Zr2BN in Cmcm, orthorhombic
functional: phonons alone in r²SCAN, at 300 K
300 K mean free path of conduction electrons: 7.0 nm
phonon-limited electrical resistivity at 300 K: 31.73 μΩ-cm